First-principles data

CCSD(T)//ωB97X-D3(BJ) run on gaseous AlMe2(PH3), name: dimethyl(phosphine)aluminium (remark: not checked against measurements) finished: adiabatic electron affinity (anion is a weakly bound complex of fragments) = 0.72 eV, E(neutral) − E(anion) at the optimised anion geometry (weakly bound fragments) = 1.33 eV